Computed values

Calculations on a Rh atom occupying a Co lattice site (Rh_Co) in cubic Co₂FeSi (cobalt iron silicide) (Fm-3m, cubic) (1 in every 16 substituted) with SevenNet-0 (machine-learned potential) yield a ΔE_sub of -0.17 eV.

With r2SCAN, we obtain for a Ba atom occupying a Sr lattice site (Ba_Sr) (14-fold site) in monoclinic Sr₁₀Si₁₀O (C2/m, monoclinic) (1 in every 20 substituted) a ΔE_sub of 0.78 eV.

Calculations on a Ge atom occupying a C lattice site (Ge_C) (site 1 of 2) in monoclinic Y₂C₃N₆ (C2/m, monoclinic) (1 in every 9 substituted) with SevenNet-l3i5 (machine-learned potential) yield a ΔE_sub of 3.05 eV.

With PBEsol, we obtain for Al substituting for Sn in SnGe2Si2 (P-1) (1 in 6) (remark: doubtful) a ΔE_sub of 0.12 eV.

With MACE-MPA-0 (machine-learned potential), we obtain for N substituting for O (next to 3 Lu) in Y2LuScO6 (P-6m2) (1 in 18) a ΔE_sub of 4.84 eV.

With r2SCAN+rVV10, we obtain for a Mn atom occupying a Ga lattice site (Mn_Ga) (site 1 of 2) in monoclinic Ga₂S₃ (Cc, monoclinic) (1 in every 24 substituted) (remark: doubtful: it includes the strain energy of another functional's geometry) a ΔE_sub of 0.58 eV.

With rev-vdW-DF2, we obtain for a Se atom occupying a S lattice site (Se_S) (site 1 of 2) in rhombohedral KIrS₂ (potassium iridium sulfide) (R3m, rhombohedral) (1 in every 14 substituted) a ΔE_sub of 0.65 eV.

Calculations on Au substituting for Pd (site 2 of 3) in Sr2Pd4CuGe3 (C222) (1 in 12) with PBEsol yield a ΔE_sub of 0.55 eV.

With PET-OMat-S (machine-learned potential), we obtain for a Zr atom occupying a Sc lattice site (Zr_Sc) in rhombohedral Lu₂ScAlO₆ (lutetium scandium aluminum oxide) (R3, rhombohedral) (1 in every 4 substituted) a ΔE_sub of 0.76 eV.

Calculations on a vanadium atom occupying a Mo lattice site in rhombohedral Mo₃S₄ (molybdenum sulfide) (R-3, rhombohedral) (1 in every 12 substituted) with WC (remark: doubtful: it includes the strain energy of another functional's geometry) yield a ΔE_sub of -0.49 eV.

With r2SCAN, we obtain for a Ta atom occupying a Nb lattice site (Ta_Nb) (next to 4 Nb and 12 V) in trigonal Nb-V-Mo compound Nb₃V₈Mo (P3m1, trigonal) (1 in every 9 substituted) a ΔE_sub of -0.23 eV.

Calculations on Sn substituting for Al (site 2 of 3) in InAl3P3As (P1) (1 in 12) with PBEsol yield a ΔE_sub of 1.81 eV.